Computed values

| formula | space group | system | theory | remark | result |
|---|---|---|---|---|---|
| CaNiN | P42/mmc | - | HSE06 | - | density of states within about 0.2 eV of the Fermi energy 0.346 states/eV per atom; G_Hill 58.82 GPa; Young's modulus E in the Hill approximation 150.9 GPa; C11 308.7 GPa; C12 57.43 GPa; C13 52.52 GPa |
| VW₃C₂N₂ | P3m1 | - | PBEsol | - | density of states within about 0.2 eV of the Fermi energy 0.268 states/eV per atom |
| BaZnHgGa2 | Imm2 | - | LDA | - | density of states within about 0.2 eV of the Fermi energy 0.386 states/eV per atom |
| Al2B3As3Sb2 | Imm2 | +2% uniaxial strain along [010] | r2SCAN | - | density of states within about 0.2 eV of the Fermi energy 0.070 states/eV per atom; energy relative to the unstrained structure 3.718 meV per atom; σ_uniaxial (tensile > 0) 2.895 GPa |
| B2 TiRu | - | under uniaxial strain of -0.75% in the [111] direction | v2-sregTM | - | density of states within about 0.2 eV of the Fermi energy 0.244 states/eV per atom; mean Fermi speed 7.186 10⁵ m/s |
| Y₅CoHg₄ | P4/mmm | - | HSE03 | - | density of states within about 0.2 eV of the Fermi energy 0.562 states/eV per atom; spin polarisation in the vicinity of the Fermi level 0.29 %; maximum local spin moment 1.805 μ_B |
| CaMg₃La₂Ir₄ | C222 | - | r2SCAN | - | density of states within about 0.2 eV of the Fermi energy 0.413 states/eV per atom |
| Cd₂HgS₃ | I4/mmm | - | r2SCAN | - | density of states within about 0.2 eV of the Fermi energy 0.158 states/eV per atom |
| titanium trialuminide | Fm3̄m | - | r2SCAN | - | density of states within about 0.2 eV of the Fermi energy 0.990 states/eV per atom; mean Fermi speed 3.279 10⁵ m/s |
| Co₆ZnGe | P4/mmm | spin-restricted | HSE06 | - | density of states within about 0.2 eV of the Fermi energy 0.318 states/eV per atom; energy relative to the ferromagnetically initialized state 1085 meV per Co atom |
| Sc₄WMn₅ | P4/mmm | - | r2SCAN | doubtful | density of states within about 0.2 eV of the Fermi energy 1.018 states/eV per atom; spin polarisation in the vicinity of the Fermi level -38.15 %; maximum local spin moment 3.899 μ_B; Voigt-Reuss-Hill Poisson ratio ν_VRH 0.243; longitudinal sound speed in the polycrystalline material 4.591 km s⁻¹; transverse acoustic velocity v_T in polycrystalline form 2.676 km s⁻¹ |
| Co₄RuNi | P6̄m2 | - | PBEsol+SOC | - | density of states within about 0.2 eV of the Fermi energy 1.008 states/eV per atom; maximum local spin moment 1.656 μ_B; magnitude of the largest atomic orbital magnetic moment 0.076 μ_B |
| Ti₄Ge₃O | Cmmm | - | HSE12s | - | density of states within about 0.2 eV of the Fermi energy 0.479 states/eV per atom |
| Ba₂ScAuSe₆ | Fm3̄m | - | MS-PBEl | - | density of states within about 0.2 eV of the Fermi energy 0.623 states/eV per atom |
| ThSi2-type yttrium disilicide | - | (001) in-plane biaxial strain of +3.6% | r2SCAN-L | - | density of states within about 0.2 eV of the Fermi energy 0.464 states/eV per atom; average in-plane normal stress (+ tensile, − compressive) 0.203 GPa |
| Ni₄Au₃In₃ | P2/m | - | MS1 | - | density of states within about 0.2 eV of the Fermi energy 0.548 states/eV per atom |